Computed values

## (001)-oriented MgAgBi surface (P4/nmm), 20.6 Å film
PBEsol results
remark: doubtful
work function: 3.70 eV